DFT results

| Crystal | System | Theory | Remark | Vertical ionisation energy (VIE) [eV] |
|---|---|---|---|---|
| gaseous CBr3I | name: tribromoiodomethane | r2SCAN-D4//ωB97X-D3(BJ) | this method's mean absolute error is over its lab check's limit | 9.17 |